r²SCAN-L gives a neutral Ge interstitial in Rh2Zn4GeSi (P-6m2) (32-atom cell) (remark: doubtful: the average over energy may be far from the value at the Fermi level itself, and can even change the other way) a N(E) within ~0.4 eV of E_F of 0.248 states/eV per atom.

SCAN predicts that Ag substituting for Pt in Pt2Sn3 (P63/mmc) (25% Ag) has a N(E) within ~0.4 eV of E_F of 0.313 states/eV per atom.

r2SCAN gives Zr4Ag3 (I4/mmm) a calculated bandgap of 0.00 eV.

r2SCAN gives Pt3S2O2 (P4232) a formation energy of -0.16 eV per atom.

LDA gives the (10-10) ScRuIn surface (P-62m) (10.9 Å thick film) a work function φ of 4.19 eV.

SevenNet-0+D3(BJ) (machine-learned potential) predicts that MgSnPAs (Cc) (remark: without LO-TO splitting) has a highest phonon wavenumber at q = 0 (without LO–TO splitting) of 353 1/cm.

r2SCAN predicts that a neutral S vacancy (next to 6 Pb) in MgPb3S2Se2 (Pmm2) (32-atom cell) has a mean outward relaxation of the nearest neighbours around the defect of -0.089 Å and a displacement d_max of the most displaced host atom of 0.271 Å.

r²SCAN+rVV10 gives a neutral N interstitial defect in Pt3Se4 (R-3m) (28-atom simulation cell, Se-rich chemical potentials) a defect formation enthalpy ΔH_f of 3.32 eV.

BEEF-vdW gives P substituting for S (site 5 of 5) in Sr2B2S5 (P1) (1 in 20) a calculated highest occupied to lowest unoccupied eigenvalue gap of 1.106 eV.

r2SCAN predicts that Mn2Co3Ge (P-3m1) has a net spin moment of 1.50 Bohr magnetons per atom.

LDA gives the (11-20) surface of Y2NiZnO6 (R-3) (8.1 Å film) (remark: doubtful: it includes the strain energy of another functional's geometry) an E_surf of 1.54 J/m2.

rMS-RPBEl predicts that Gd incorporated on the Mo sublattice in α-molybdenum diboride (P6/mmm) (substituted fraction x = 1/8) has a N(E) within ~0.4 eV of E_F of 0.439 states/eV per atom, a spin polarization around the Fermi energy of -0.80 %, a net spin magnetization integrated over the cell of 6.373 μB and a largest atomic spin magnetic moment of 6.718 μB.

PBEsol predicts that Ca2Pt4AgGa3 (P-4m2) has a N(E) within ~0.4 eV of E_F of 0.366 states/eV per atom.

HSE06 gives Sn incorporated on the Hf sublattice (site 2 of 2) in Hf5NbN6 (R32) (20% Sn-doped) a N(E) within ~0.4 eV of E_F of 0.185 states/eV per atom.

r2SCAN predicts that the (11-20) Sc2PBi surface (P63/mmc) (9.4 Å thick film) has a N(E) within ~0.2 eV of E_F of 0.533 states/eV per atom.

LDA predicts that ordered HfSi0.5Ge0.5O4 (I-4m2) has a conduction-band effective mass of 0.60 m_e.

r2SCAN gives the (1 0 0) ZrMo4 surface (I4/m) (7.2 Å thick film) a N(E) within ~0.2 eV of E_F of 0.825 states/eV per atom.

rev-vdW-DF2 gives Te substituting for Pt in 1T-PtSe2 (P-3m1) (1 in 9) a substitution energy E_sub of 1.48 eV.

LDA gives a neutral Pt vacancy defect in Ca2PtPdSn4 (Amm2) (simulation box of 32 atoms) a N(E) within ~0.4 eV of E_F of 0.386 states/eV per atom.

HSE06 gives the (11-20) surface of CeTi2O6 (P-31m) (5.1 Å film) an E_surf of 0.87 J/m2.

HSE06 predicts that MgPtNiAl (F-43m) (remark: doubtful: it includes the strain energy of another functional's geometry) has a formation energy of -0.78 eV per atom.

rVV10 gives a sheet of ordered Hf0.5Zr0.5STe (P2/m) (3-layer slab) a work function φ of 5.18 eV.

HISS gives GaAlBSb3 (Imm2) a calculated bandgap of 0.80 eV.

r2SCAN predicts that Fe3PtNi4 (R-3m) has a N(E) within ~0.4 eV of E_F of 0.774 states/eV per atom, a spin polarization around the Fermi energy of -66.44 % and a largest atomic spin magnetic moment of 3.059 μB.